| Crystal | Space group | Theory | Result |
|---|---|---|---|
| La2TiAu3Ge4 | P-4m2 | r2SCAN | states at Fermi level with spin-orbit coupling 0.42 per eV per atom |
| CaLa2YTe4 | P2/m | r²SCAN+rVV10 | states at Fermi level with spin-orbit coupling 0.53 per eV per atom |
| Mg2CuAuAs2 | Pm | r2SCAN | states at Fermi level with spin-orbit coupling 0.03 per eV per atom |
| La8Bi4SbTe3 | R-3m | r²SCAN+rVV10 | states at Fermi level with spin-orbit coupling 0.43 per eV per atom |
| Ti8TaNb2 | C2/m | r2SCAN | states at Fermi level with spin-orbit coupling 1.17 per eV per atom; cohesive energy with spin-orbit coupling 5.14 eV/atom |
| NbNi7Pt4 | P-1 | r2SCAN | states at Fermi level with spin-orbit coupling 0.88 per eV per atom; cohesive energy with spin-orbit coupling 5.10 eV/atom |
| TaNi4Pd | F-43m | r2SCAN | states at Fermi level with spin-orbit coupling 0.54 per eV per atom |
| YAu4GaAl2 | R-3m | r2SCAN | states at Fermi level with spin-orbit coupling 0.29 per eV per atom |
| ScPtSi | P-62m | r2SCAN | states at Fermi level with spin-orbit coupling 0.39 per eV per atom; cohesive energy with spin-orbit coupling 5.81 eV/atom |
| Ca2Au7Zn12 | P-6 | r2SCAN | states at Fermi level with spin-orbit coupling 0.34 per eV per atom |
| PdPtCuSn | I-4m2 | r2SCAN | states at Fermi level with spin-orbit coupling 0.32 per eV per atom |
| Ti2WRh9 | P4/mmm | r2SCAN | states at Fermi level with spin-orbit coupling 0.54 per eV per atom; cohesive energy with spin-orbit coupling 5.90 eV/atom |
| LiPt | P-6m2 | r2SCAN | states at Fermi level with spin-orbit coupling 0.28 per eV per atom; cohesive energy with spin-orbit coupling 3.98 eV/atom |
| CeU2Se6 | C2/m | r²SCAN+rVV10 | states at Fermi level with spin-orbit coupling 0.68 per eV per atom |
| IrAl3 | Cmcm | r2SCAN | states at Fermi level with spin-orbit coupling 0.20 per eV per atom; cohesive energy with spin-orbit coupling 4.95 eV/atom |
| Ca2CoIr3Ge4 | P-4m2 | r2SCAN | states at Fermi level with spin-orbit coupling 0.43 per eV per atom |
| BaAu2GaSi | P4/nmm | r2SCAN | states at Fermi level with spin-orbit coupling 0.46 per eV per atom |
| Dy5Au2Bi | I4/mcm | r2SCAN | states at Fermi level with spin-orbit coupling 0.81 per eV per atom |
| Ti3IrPtIn3 | P-6 | r2SCAN | states at Fermi level with spin-orbit coupling 0.49 per eV per atom |
| Ti3AsTe3 | P63/m | r²SCAN+rVV10 | states at Fermi level with spin-orbit coupling 0.41 per eV per atom |
| SrAuSi2 | P21/m | r2SCAN | states at Fermi level with spin-orbit coupling 0.24 per eV per atom |
| LuHI | R-3m | r²SCAN+rVV10 | states at Fermi level with spin-orbit coupling 0.08 per eV per atom |
| Mn2NiIr9 | P4/mmm | r2SCAN | states at Fermi level with spin-orbit coupling 0.87 per eV per atom; cohesive energy with spin-orbit coupling 5.85 eV/atom |
| MoPt7 | I4/mmm | r2SCAN | states at Fermi level with spin-orbit coupling 1.16 per eV per atom |
| Ti4WIr3 | I4/mmm | r2SCAN | states at Fermi level with spin-orbit coupling 0.50 per eV per atom; cohesive energy with spin-orbit coupling 6.46 eV/atom |
| monoclinic 1T'-WTe2 | - | r²SCAN+rVV10 | states at Fermi level with spin-orbit coupling 0.13 per eV per atom |
| Ca4Pt3Ag | R-3m | r2SCAN | states at Fermi level with spin-orbit coupling 0.24 per eV per atom |
| La2Ir3GaGe4 | P-4m2 | r2SCAN | states at Fermi level with spin-orbit coupling 0.59 per eV per atom |
| CaMgAuAl | Amm2 | r2SCAN | states at Fermi level with spin-orbit coupling 0.35 per eV per atom |
| Na4TlCe3S8 | R-3m | r2SCAN | states at Fermi level with spin-orbit coupling 0.98 per eV per atom |
| CaEuAu2Bi2 | P3m1 | r²SCAN+rVV10 | states at Fermi level with spin-orbit coupling 0.10 per eV per atom |
| Ta7Ru6B8 | P6/m | r2SCAN | states at Fermi level with spin-orbit coupling 0.40 per eV per atom; cohesive energy with spin-orbit coupling 7.31 eV/atom |